DFT results

hexagonal LiMgN$_6$V$_4$ (space group P6$_3$22)
functional: r2SCAN
atomic volume: 8.5 Å³/atom

SrLa2Ta2O3N4 (space group Cmc21)
functional: rev-vdW-DF2
atomic volume: 14.2 Å³/atom

Hf2Ru4CdTe (space group I41/amd)
functional: PBEsol
atomic volume: 16.1 Å³/atom

rhombohedral N$_7$Pr$_3$Th$_4$ (space group R3)
functional: r2SCAN
atomic volume: 17.4 Å³/atom